monoclinic benzene (C6H6); HSE06+D3(BJ) (remark: doubtful); hole mass (harmonic mean over directions) 3.837 m_e
C18H10S4 [P-1]; rVV10 (remark: doubtful: the cell isn't fully relaxed); hole mass (harmonic mean over directions) 1.193 m_e; shear modulus (Hill average) 5.47 GPa; Young's modulus (Hill average) 14.63 GPa; Poisson's ratio (Hill average) 0.339
tetragonal Pb5S2SeTe2 [I4mm]; BLYP; hole mass (harmonic mean over directions) 0.299 m_e
tetragonal Rb2CdGeSe4 [I-4], lattice fixed to that of K2CdGeSe4; r2SCAN meta-GGA; hole mass (harmonic mean over directions) 0.748 m_e; median energy of the optical transitions 5.692 eV
C8H26Al2N4 [P-1]; DFT-LDA; hole mass (harmonic mean over directions) 2.766 m_e
triclinic C11H17NO3 [P1], uniaxially strained by +1.5% along [001], zero transverse strain; r2SCAN+D3(BJ) (remark: doubtful); hole mass (harmonic mean over directions) 4.694 m_e
tetragonal rubidium magnesium lithium telluride RbMgLiTe2 [I-4m2]; r2SCAN meta-GGA; hole mass (harmonic mean over directions) 0.820 m_e
tetragonal silver aluminum indium selenide AgAl3In2Se8 [P-4]; vdW-DF-cx; hole mass (harmonic mean over directions) 0.983 m_e
trigonal silicon carbide (SiC) [P3m1]; PBEsol+D3(BJ); hole mass (harmonic mean over directions) 0.576 m_e [lab value: SiC (α, P63mc): hole mass 1 m_e (weighted average)]
tetragonal lead zirconium oxide (PbZrO3) [P4mm]; optB86b-vdW; hole mass (harmonic mean over directions) 0.591 m_e
tetragonal Cs5AuO2Te [P4/mmm], ε_[001] = -0.75%, uniaxial; SCAN+rVV10 (remark: doubtful); hole mass (harmonic mean over directions) 1.904 m_e
orthorhombic ordered Hf0.25Ti0.75O2 [Immm], ε_[100] = -0.8%, uniaxial; r2SCAN+D3(BJ)-ATM; hole mass (harmonic mean over directions) 2.456 m_e; energy relative to the unstrained cell 0.896 meV/atom; uniaxial stress, positive in tension -3.312 GPa
orthorhombic barium strontium calcium sulfide BaSr2CaS4 [Cmmm], -1% isotropic strain within the (001) plane; GGA-PBEsol; hole mass (harmonic mean over directions) 0.509 m_e; energy relative to the unstrained cell 1.995 meV/atom; mean in-plane stress, positive in tension -1.077 GPa
WMoO6, sheet; GLLB-SC; hole mass (harmonic mean over directions) 1.367 m_e
trigonal HgMg3Se3Te [P3m1]; TASK; hole mass (harmonic mean over directions) 0.349 m_e
MgIn2S4 [R-3m]; vdW-DF3-opt2 (remark: doubtful); hole mass (harmonic mean over directions) 0.809 m_e
trigonal hafnium platinum sulfide HfPt2S6 [P-31m]; r2SCAN+D3(BJ); hole mass (harmonic mean over directions) 0.705 m_e; shear modulus (Hill average) 15.21 GPa; Young's modulus (Hill average) 40.34 GPa; elastic constant C11 126.2 GPa; elastic constant C12 43.96 GPa
Ag3GeF7 [R3m], on the lattice of Ag3TiF7; r2SCAN meta-GGA (remark: doubtful); hole mass (harmonic mean over directions) 3.498 m_e
monoclinic InB3N4 [Cm]; GGA-PBEsol (remark: doubtful); hole mass (harmonic mean over directions) 0.928 m_e
monoclinic C4H9N5 [C2/c]; r2SCAN+D3(BJ) (remark: doubtful); hole mass (harmonic mean over directions) 3.636 m_e
tetragonal Li2SrGeSe4 [I-42m], at 1.5 GPa; r2SCAN meta-GGA; hole mass (harmonic mean over directions) 0.627 m_e; median energy of the optical transitions 5.969 eV
Lu2ScAlO6 [C2/m]; SCAN; hole mass (harmonic mean over directions) 1.258 m_e
rhombohedral Pb3Mg2Se2Te3 [R3m]; GGA-PBEsol; hole mass (harmonic mean over directions) 0.196 m_e
rhombohedral cadmium bismuth sulfide CdBi2S4 [R-3m]; r2SCAN+D3(BJ); hole mass (harmonic mean over directions) 1.436 m_e
trigonal SrMg2As2O8 [P-3]; r2SCAN meta-GGA (remark: doubtful); hole mass (harmonic mean over directions) 7.706 m_e
Cd5ZnS2Te4 [Cm], +1.5% biaxial strain in the (001) plane; r2SCAN meta-GGA; hole mass (harmonic mean over directions) 0.256 m_e; energy relative to the unstrained cell 3.135 meV/atom; mean in-plane stress, positive in tension 1.201 GPa
CaTl2MoWO8 [R3m]; GGA-PBEsol; hole mass (harmonic mean over directions) 1.181 m_e
TlHBr2 [I4/mcm], +1.5% shear strain between [110] and [001]; GLLB-SC; hole mass (harmonic mean over directions) 0.707 m_e
Ag8SF6 [R-3]; r2SCAN meta-GGA; hole mass (harmonic mean over directions) 1.225 m_e
monoclinic BaMg2Si2O7 [C2/c], ε_[100] = -1%, uniaxial; r2SCAN+D3(BJ)-ATM+SOC (remark: doubtful); hole mass (harmonic mean over directions) 6.098 m_e
tetragonal magnesium metatitanate (MgTiO3) [P4mm]; rev-vdW-DF2 (remark: doubtful); hole mass (harmonic mean over directions) 1.414 m_e
tetragonal sodium indium aluminum selenide Na2InAlSe4 [I-4]; AM05; hole mass (harmonic mean over directions) 0.607 m_e; shear modulus (Hill average) 9.19 GPa; Young's modulus (Hill average) 24.59 GPa; elastic constant C11 51.32 GPa; elastic constant C12 20.59 GPa